{"compound": "In-Ga-Zn oxide (amorphous, 1:4:1 metal atomic ratio)", "system": "O atom (neighbours Ga at 1.89 Å (which has 4 O), Ga at 1.94 Å (4 O), Ga at 2.00 Å (6 O), Zn at 2.26 Å (5 O)), defect-free, quenched sample 8, 1 eV broadening, energy scale calibrated to ZnO's measured peak", "method": "r²SCAN with a full core hole", "remark": "such values missed their lab check; a learned potential made the glass", "rising-edge energy at 0.25 Mb in the O K-edge absorption spectrum [eV]": 532.88, "O K-edge XAS centroid (528–548 eV) [eV]": 538.84, "E_peak (O K-edge XAS, peak 1 of 2) [eV]": 534.5, "position of the 2nd of 2 oxygen K-edge absorption peaks [eV]": 539.6}
{"compound": "H_i near the interfaces of the Hf0.5Zr0.5O2/SiO2/Si(001) stack", "system": "2.1 Å into the amorphous SiO2 from interface 2, the first interface of SiO2 with Hf0.5Zr0.5O2, bonded to 1 O at charge +1, bonded to 1 Hf at charge -1", "method": "HISS", "remark": "one site in one model; not converged with the cell's size; the same calculation in HSE06 missed its lab check", "+1/-1 trap level above the silicon valence band edge [eV]": 0.42}
{"compound": "low-density a-InGaZnO4 model with ρ = 4.75 g·cm⁻³", "system": "Ga atom (bonded to 4 O; 3.83 Å from the defect) at an O vacancy holding one H (charge +1; as H on metal; the missing O was bonded to 2 In and 1 Ga; nearest metals Ga at 1.7 Å, In at 2.2 Å, In at 2.3 Å, Ga at 3.0 Å and Zn at 3.1 Å)", "method": "r2SCAN meta-GGA", "remark": "not checked against measurements; a learned potential made the glass; without the cell's charged background, about 0.2 eV higher per unit of positive charge; with the core hole its sign may differ", "initial-state Ga 1s core-level binding energy shift relative to the Ga average in the defect-free film [eV]": 0.06, "initial-state Ga 1s core-level binding energy shift relative to the same atom in the defect-free structure [eV]": -0.09}
{"compound": "amorphous In-Ga oxide (In:Ga = 2:1)", "system": "Ga atom (with a share of the trapped electrons; neighbours O at 1.85, 1.85 and 1.88 Å; nearest metal In at 2.64 Å; 2.77 Å from the defect) at interstitial H (charge -1; as a hydroxyl; nearest metals In at 2.5 Å, In at 2.7 Å, In at 2.7 Å, In at 2.7 Å and In at 2.8 Å)", "method": "LAK on r²SCAN geometries", "remark": "such values missed their lab check; a learned potential made the glass; metals trap two of the electrons, and in HSE06 such forms are almost never as stable as charge +1; includes a lasting rearrangement of the glass", "⁷¹Ga quadrupolar coupling constant C_Q [MHz]": 8.9, "quadrupolar asymmetry parameter η_Q": 0.64}
{"compound": "O-site F dopant in amorphous InGaZnO (In/Ga/Zn = 3/2/1)", "system": "at an O site originally bonded to Ga at 1.97 Å, In at 2.12 Å, In at 2.19 Å, In at 2.22 Å", "method": "HSE06 (relaxed in HSE06)", "remark": "a learned potential made the glass; not checked against measurements; one site in one model", "Fermi level, counted upwards from the conduction band minimum, at which the ion takes two electrons and parts into a neutral O vacancy and a distant ion (charge +1) [eV]": 0.67}
{"compound": "C", "space_group": "Fd-3m", "system": "S on C's site next to a vacancy of C, net spin 0 μB at charge 0 and 1 μB at charge -1", "method": "HISS", "remark": "such values missed their lab check", "vertical emission energy for radiative electron capture at charge state 0 [eV]": 1.63, "vertical photoionisation energy for electron release from charge state -1 [eV]": 2.09, "vertical optical emission energy, defect to valence band, charge -1 before capture [eV]": 3.92, "vertical photoionisation energy for hole release from charge state 0 [eV]": 4.39}
{"compound": "monoclinic zirconium dioxide", "space_group": "P2_1/c, no. 14", "system": "Cl at the O position paired with Nb at the Zr position, charge +1, spin 1/2, on the O site with 3 Zr at a mean 2.09 Å, about C1 symmetry, nucleus: Cl with 1 Nb at 2.37 Å, 2 Zr at 2.45 to 2.62 Å and 3 O at 2.63 to 2.70 Å, part of the defect, 2.37 Å from the atom with the most spin", "method": "DD-PBE0 on HSE06 geometries", "net spin within the atom's Voronoi cell [electrons]": 0.024}
{"compound": "Ge/Sn co-doped tetragonal ZrO2 (P42/nmc) with 3.12% Ge and 3.12% Sn on the cation sites", "system": "stress-free, one quasi-random Zr30GeSnO64 cell", "method": "DFT-LDA", "remark": "the same calculation in r2SCAN+rVV10 missed its lab check", "one third of the trace of the static dielectric tensor at fixed strain": 36.8, "lowest principal static κ at fixed strain": 22.2, "intermediate principal value of the clamped static dielectric tensor": 43.0, "highest principal static relative permittivity at constant strain": 45.2}
{"compound": "regular bond between Hf and O near the interface of monoclinic HfO2(001) on non-crystalline SiO2", "system": "0.1 Å into the monoclinic HfO2 from interface 2, total charge 0, reaction: among the atoms of Hf-O + H2, a step that breaks Si-O and H-H and forms Si-H, Si-O and O-H", "method": "HISS", "remark": "one path at one site in one model; not checked against measurements", "energy change of the reaction (products minus reactants) [eV]": 1.33}
{"compound": "zinc blende boron nitride", "system": "native B interstitial, charge +3, Td symmetry, atom: the defect's B, with 4 N and 6 B as neighbours", "method": "r2SCAN meta-GGA", "on-site force constant along the stiffest axis (all other atoms fixed) [eV/Å²]": 26.6, "self-force constant along the middle principal axis with the rest of the lattice frozen [eV/Å²]": 26.2, "on-site force constant along the softest direction (all other atoms fixed) [eV/Å²]": 25.8}
{"compound": "unsupported w-GaN(0001) film (P6_3mc, 6 cation layers)", "system": "2×2 cell, with 1 × (Cl⁻ added on the positive face and H⁺ added on the negative face) per 35 Å² cell", "method": "r²SCAN+rVV10", "remark": "not checked against measurements; without spin, though a triplet is lower in r2SCAN+rVV10; it may have no barrier to the lower form; only metastable", "average bond length of Cl bonded to 1 cation at the positive polar face [angstrom]": 2.18, "average Bader charge of μ1-Cl at the positive face of the polarization [e]": -0.64, "average bond length d_avg of N coordinated to 4 metal atoms at the surface with positive polarization charge [angstrom]": 1.96, "average Bader charge of 4-fold coordinated N on the positive polar surface [e]": -1.58}
{"compound": "alpha-aluminum oxide", "system": "Ru at the Al position, charge +1, spin 1, about C1 symmetry, nucleus: Al with 6 O at 1.83 to 2.02 Å, 2.85 Å from the atom with the most spin", "method": "DD-PBE0 on HSE06 geometries", "remark": "the isotropic part lacks core polarization", "²⁷Al isotropic hyperfine coupling constant [MHz]": 6.71, "²⁷Al anisotropic hyperfine constant b (A∥ = a + 2b) [MHz]": 0.95}
{"compound": "rupture of the W–N bond of WO2(OH)-NHWO2OH (a molecular model of the oxidised surface of tungsten nitride) by the OH⁻ anion in water", "system": "3 further explicit waters, etchant at 1 mol/L, hydrolysis", "method": "ωB97M-V/SMD//B3LYP-D4", "remark": "this method missed its lab check; the change with temperature is unreliable; the metal has fewer neighbors than in many solids, so may react far more easily than its film; the metal may hold too few waters; ωB97M-V's barriers on metals are below measured ones; forms with a further bridge, which can be much lower, were left out", "Gibbs energy of activation at 80 °C taken as the largest increase from the reactants or any preceding minimum [kJ/mol]": 14.6, "base-10 logarithm of the per-bond Eyring rate in s⁻¹ at 80 °C and an etchant concentration of 1 mol L⁻¹": 10.7}
{"compound": "β-Si3N4(0001) with F and NH coverages of 6.0 and 6.0 nm⁻²", "system": "etch step (*N)2SiF2 + FNO(g) → (*N)SiF3 + *N(NO) (FNO breaking the Si-N back bond; once the site has reacted with 1 HF; the site also has a dative bond to *NH2), 1.50 nm² cell", "method": "r²SCAN+rVV10", "length of the newly formed Si–F bond in the product [angstrom]": 1.65, "length of the new N-N bond in the product [Å]": 1.49}
{"compound": "GaN:P (P63mc, [P] = 2.7×10²¹ cm⁻³, 6.25% of N sites)", "system": "periodic array of neutral dopants, at the undoped r2SCAN lattice, no spin-orbit coupling", "method": "LAK on r²SCAN geometries", "remark": "not checked against measurements", "doped-to-undoped conduction band velocity ratio at the filling level for one electron per dopant, corrected for supercell band folding": 1, "spectral weight of the unfolded conduction band at the level corresponding to one electron per dopant [%]": 81, "phosphorus admixture in the conduction band at the level reached if each dopant gave one electron [%]": 0.9, "pre-doping CB weight on the replaced atom at E_F for 1 e⁻ per dopant [%]": 4.0}
{"compound": "HF2⁻ attack on a Zr(OH)3-OZr(OH)3 cluster representing ZrO2 with Zr–O bond rupture in aqueous medium", "system": "2 further explicit waters, etchant at 1 mol/L, a path on which the metal first binds the new group", "method": "r²SCAN-D4/SMD//B3LYP-D4", "remark": "this method missed its lab check; includes the metal's uptake of water; the metal may hold too few waters; forms with a further bridge, which can be much lower, were left out", "third-intermediate free energy relative to infinitely separated reactants (non-water ligand added to the metal, bond still intact, T = 25 °C) [kJ/mol]": -140.6, "Gibbs free energy change at 25 °C on going from the separated reactants to transition state 4 (breaking of the Zr-O bond) [kJ/mol]": -85.4, "ΔG of the product complex vs. separated reactants (25 °C) [kJ/mol]": -97.8}